First-principles data

CH3-terminated a-SiO2 (a proxy for SiOCH, with Si-CH3 and OH coverages of 2.8 and 1.4 nm⁻², respectively) holding the species formed in O-H* + WF6 → O-WF5* + HF, reaction WF5* + H2 → WHF4* + HF, cell footprint 1.45 nm²
functional: HSE06-D3(BJ)//r2SCAN+rVV10
remark: not checked against measurements; one patch of a glass that a learned potential made; the slab may have a lower form
transition-state energy relative to the adsorbed state: 1.79 eV
energy of the transition state with respect to the separated reactants: 1.68 eV
reaction energy to the adsorbed products, relative to the separated reactants: 1.21 eV
overall reaction energy, separated reactants to separated products: 1.40 eV
desorption energy of the gaseous by-product: 0.19 eV

2×1 reconstruction of the Si0.5Ge0.5 (100) surface terminated with one hydrogen per dimerized atom, reaction Si-H* + BuSH → Si-SBu* + H2 (BuSH = butanethiol), cell footprint 1.22 nm²
functional: rev-vdW-DF2//r2SCAN+rVV10
remark: r2SCAN+rVV10 missed its lab check on barriers; one random arrangement of the alloy
transition-state energy relative to the adsorbed state: 1.46 eV
energy of the transition state with respect to the separated reactants: 1.08 eV

otherwise hydrogen-covered, 2×1-reconstructed (001) surface of silicon, reaction Ga(C2H5)2* → GaH(C2H5)* + C2H4(g) (β-hydride elimination; the group's β H atom goes to the Ga atom that bore the alkyl) at the two atoms of one dimer (Si-Ga(C2H5)2 and Si-H), calculated in a cell of 2.36 square nanometers
functional: rev-vdW-DF2//r2SCAN+rVV10
remark: not checked against measurements; the products lie above the transition state; the saddle covers only part of the step
activation barrier (from the start of the path): 1.29 eV
overall Ea (max. rise from any state to a later state, incl. desorption): 1.40 eV

amorphous HfO2 with 6.7 OH per nm², reaction Hf(NEtMe)4 → HfC12H32N4(H)* (in which the surface's O-H bond parts, with what it took from the surface in brackets; Hf(NEtMe)4 = tetrakis(ethylmethylamido)hafnium) at a full inhibitor layer of acetylacetone (enol) (bound by Hacac + OH* → C5H7O2* + H2O; 3.3 per nm²), 1.19 nm² cell
functional: optB88-vdW//r2SCAN+rVV10
remark: not checked against measurements; crowded by its periodic images; one patch of a glass that a learned potential made
transition-state energy relative to the adsorbed state: 1.45 eV

bare TiN(100), reaction HexSH → SH* + C6H13* (HexSH = hexanethiol), 1.16 nm² cell
functional: optB88-vdW//r2SCAN+rVV10
remark: r2SCAN+rVV10 missed its lab check on barriers; crowded by its periodic images
transition-state energy relative to the adsorbed state: 1.00 eV
energy of the transition state with respect to the separated reactants: -0.32 eV

β-Si3N4(0001) terminated with 6.0 NH2 and 6.0 NH groups per nm², reaction N-H* + SiH2I2 → N-SiHI2* + H2 (first ligand exchange), calculated in a cell of 1.50 square nanometers
functional: RPBE//r2SCAN+rVV10
remark: r2SCAN+rVV10 missed its lab check on barriers
barrier height ΔE‡ referenced to the adsorbed reactant state: 1.43 eV
barrier height measured from the separated reactants: 1.71 eV
reverse activation energy relative to the adsorbed products: 1.93 eV
overall Ea (max. rise from any state to a later state, incl. desorption): 1.71 eV